Computed values

- Zn4HgS3Se2 (R3m): Stillinger-Weber (force field) elastic constant C44 28.02 GPa, Poisson's ratio ν_H in the Hill approximation 0.339, v_L (polycrystal) 4.598 km s⁻¹, S-wave velocity of the polycrystalline material 2.271 km s⁻¹, Θ_D (elastic) 271.1 K
- Pt2Co3Mn3 (P4mm): PET-OMat-S (machine-learned potential) (remark: not the ground state) elastic constant C44 100.9 GPa
- AlInO3 (R3c): SevenNet-l3i5 (machine-learned potential) elastic constant C44 83.14 GPa, Poisson's ratio ν_H in the Hill approximation 0.268, v_L (polycrystal) 6.969 km s⁻¹, S-wave velocity of the polycrystalline material 3.924 km s⁻¹, Θ_D (elastic) 592.5 K
- MgGaAlSe4 (R3m): MACE-MPA-0 (machine-learned potential) elastic constant C44 10.40 GPa, Poisson's ratio ν_H in the Hill approximation 0.319, v_L (polycrystal) 3.772 km s⁻¹, S-wave velocity of the polycrystalline material 1.945 km s⁻¹, Θ_D (elastic) 222.9 K
- GeSi4C5 (I-4m2): PET-MAD-S 1.6+D3(BJ) (machine-learned potential) elastic constant C44 228.1 GPa, Poisson's ratio ν_H in the Hill approximation 0.171, hardness (Vickers, empirical estimate) 26.14 GPa, v_L (polycrystal) 10.64 km s⁻¹, S-wave velocity of the polycrystalline material 6.699 km s⁻¹, Θ_D (elastic) 1001 K
- VTi3C2N2 (R3m): PET-OMAD-S (machine-learned potential) elastic constant C44 187.7 GPa, Poisson's ratio ν_H in the Hill approximation 0.241, v_L (polycrystal) 9.352 km s⁻¹, S-wave velocity of the polycrystalline material 5.465 km s⁻¹, Θ_D (elastic) 857.5 K
- MoWN2 (P6_3/mmc): PET-MAD-S 1.6 (machine-learned potential) elastic constant C44 192.0 GPa, Poisson's ratio ν_H in the Hill approximation 0.262, v_L (polycrystal) 6.434 km s⁻¹, S-wave velocity of the polycrystalline material 3.656 km s⁻¹, Θ_D (elastic) 560.2 K
- Co2PdSi6 (P-3m1): PET-OMat-S (machine-learned potential) elastic constant C44 55.53 GPa, Poisson's ratio ν_H in the Hill approximation 0.352, v_L (polycrystal) 6.209 km s⁻¹, S-wave velocity of the polycrystalline material 2.966 km s⁻¹, Θ_D (elastic) 413.5 K